DFT results

| compound | symmetry | method | result |
|---|---|---|---|
| CeCsS2 | R-3m | r2SCAN+rVV10 | electron effective mass mn* (density of states) 0.96 m0; conduction band effective density of states Nc at 300 K 2.4e+19 per cm³; separation between the lowest conduction band and the next one of the same spin 0.22 eV; ΔE from CBM to opposite-spin CBM 0.12 eV; effective hole mass 37 m0; DOS effective mass m*_DOS (holes) 21 m0 |
| C8H17N5O2 | P-1 | r2SCAN+rVV10 | electron effective mass mn* (density of states) 6.4 m0; conduction band effective density of states Nc at 300 K 4.1e+20 per cm³; E_CB2 − E_CB1 0.07 eV; effective hole mass 5.5 m0; DOS effective mass m*_DOS (holes) 6.8 m0; hole effective density of states (Nv) at 300 K 4.4e+20 per cm³ |
| Ga2CaAs2 | P63/mmc | r2SCAN | electron effective mass mn* (density of states) 0.52 m0; conduction band effective density of states Nc at 300 K 9.4e+18 per cm³; E_CB2 − E_CB1 0.16 eV; effective hole mass 0.13 m0; DOS effective mass m*_DOS (holes) 0.19 m0; hole effective density of states (Nv) at 300 K 2e+18 per cm³ |
| MnSr2SbO6 | I4/m | r2SCAN+U | electron effective mass mn* (density of states) 1.1 m0; conduction band effective density of states Nc at 300 K 3.1e+19 per cm³; separation between the lowest conduction band and the next one of the same spin 4.60 eV; ΔE from CBM to opposite-spin CBM 1.35 eV; effective hole mass 0.87 m0; DOS effective mass m*_DOS (holes) 0.67 m0 |
| CrNiTlCl6 | P312 | r2SCAN+U+rVV10 | electron effective mass mn* (density of states) 11 m0; conduction band effective density of states Nc at 300 K 8.6e+20 per cm³; separation between the lowest conduction band and the next one of the same spin 0.00 eV; effective hole mass 1.5 m0; DOS effective mass m*_DOS (holes) 2.5 m0; hole effective density of states (Nv) at 300 K 9.7e+19 per cm³ |
| U3PbRb2S8 | R3m | r2SCAN+rVV10 | electron effective mass mn* (density of states) 5.4 m0; conduction band effective density of states Nc at 300 K 3.1e+20 per cm³; separation between the lowest conduction band and the next one of the same spin 0.04 eV; ΔE from CBM to opposite-spin CBM 0.64 eV; effective hole mass 11 m0; DOS effective mass m*_DOS (holes) 7.5 m0 |
| Ni3Mo2O11Se | P-1 | r2SCAN+U | electron effective mass mn* (density of states) 6.5 m0; conduction band effective density of states Nc at 300 K 4.2e+20 per cm³; separation between the lowest conduction band and the next one of the same spin 0.01 eV; ΔE from CBM to opposite-spin CBM 0.10 eV; effective hole mass 3.6 m0; DOS effective mass m*_DOS (holes) 3.6 m0 |
| Mo3WSe4S4 | P3m1 | r2SCAN+rVV10 | electron effective mass mn* (density of states) 1.2 m0; conduction band effective density of states Nc at 300 K 3.5e+19 per cm³; E_CB2 − E_CB1 0.32 eV; effective hole mass 0.95 m0; DOS effective mass m*_DOS (holes) 0.85 m0; hole effective density of states (Nv) at 300 K 2e+19 per cm³ |